Formula; System; Functional; Remark; Result
aqueous half-reaction [Ru(NH3)(H2O)5]⁴⁺ + e⁻ ⇌ [Ru(NH3)(H2O)5]³⁺; -; r2SCAN-D4/SMD//B3LYP-D4 with no outer waters and a literature proton hydration energy; "the same calculation in ωB97M-V/SMD missed its lab check; the method's mean absolute error on like measurements is 0.26 V"; standard reduction potential vs. SHE 2.39 V
antipolar orthorhombic (Pbca) HfO2 with Ce on 12.5% of the cation sites, with the dopants filling adjacent cation planes in turn, normal to the polar phase's c axis; Hf28Ce4O64 cell at its equilibrium lattice parameters; LDA; not checked against measurements; total energy difference with respect to the polar Pca2_1 polymorph -14.4 meV per formula unit
an adatom of K on free-standing monolayer 1T-ZrS2; -; rev-vdW-DF2; -; ground-state charge for electron chemical potential at midgap 1 e
O-terminated TiN(111) with 1 ML O on the sites of the next N layer and H on 1/3 of the O atoms; tetrakis(dimethylamido)zirconium adsorbed, 0.93 nm² of surface per supercell; transition-state theory on optB88-vdW//r2SCAN+rVV10; "not checked against measurements; a lower, reacted state exists"; "Arrhenius desorption activation energy of the intact molecule at 250 °C 0.68 eV; log10 of the rate coefficient for molecular desorption in s⁻¹ at 150 °C 10.2; log10 of the rate coefficient for molecular desorption in s⁻¹ at 250 °C 11.8; log10 of the rate coefficient for molecular desorption in s⁻¹ at 350 °C 12.8"
4-layer stack of BN in Ab Ca Ab Ba stacking; site order: bottom to top, uppercase = anion; r2SCAN+rVV10; -; unit-cell parameter frozen at the single-layer value 2.498 Å
pristine rhodium (111) substrate; "C atom (in C8H10O2Ru; bonded to O and Ru, and to Rh of the surface; one of 2 alike) of the adsorbed product of the step Ru(dmbd)(CO)3 → Ru(dmbd)(CO)2* + CO* (dmbd = 2,3-dimethylbutadiene), adsorbed at a surface density of 1.01 × 10¹⁴ per cm²"; RPBE ΔSCF on r2SCAN+rVV10 geometries; "its lab check passed, but had no case like this; the product may have lower forms"; C 1s binding energy (referenced to the Fermi level, calibrated to one measured line) 285.44 eV
amorphous SiO2 surface at a coverage of 4.1 Si-CH3 groups per nm²; "surface Si atom (bonded to 2 O and C, and to O of the adsorbate; 1.8 Å below the adsorbate-free surface's top heavy atom) beside reacted butanal (turned into C5H11O (with CH3 from the slab, on Si)), adsorbed at a surface density of 0.69 × 10¹⁴ per cm²"; r2SCAN on r2SCAN+rVV10 geometries; "one small patch, and a learned potential made the glass; other products may be lower"; "initial-state Bader charge of Si (no core hole) 3.12 e; Bader charge of Si with the core hole (hole charge included) 3.01 e"
freestanding (001)-oriented monoclinic ZrO2 (P21/c) thin film with a thickness of 6 cation layers; bare slab subjected to a biaxial strain of -3%; one-shot HSE06 on r2SCAN+rVV10 orbitals and geometries; "this method missed its lab check; the k-mesh can miss a band edge"; ionisation energy from the bulk band edge (mean of both faces) 8.68 eV